At the transition-state theory on HSE06-D3(BJ)//r2SCAN+rVV10 level, the reaction triazole → C2H2N3* + H* (by N-H scission, opening one of the surface's Si-O bonds; triazole = 1,2,4-triazole) on amorphous SiO2 with 4.1 OH per nm² (1.45 nm² cell, gas at 10 Pa) (remark: r2SCAN+rVV10 missed its lab check on sticking probabilities; one patch of a glass that a learned potential made; the slab has a lower form; with estimated vibrations) shows a log10 of the rate constant of the reaction from the adsorbed state in s⁻¹ (250 °C) of -3.8.